formula  symmetry  theory  remark  energy of mixing from LaY5Sb6 and LaY5As6 in the C2/m structure [meV/atom]
Y5LaSbAs5  #1  MS-PBEl  doubtful: it includes the strain energy of another functional's geometry  15.05
Y5LaSb3As3  #8  MS-PBEl  doubtful: it includes the strain energy of another functional's geometry  27.86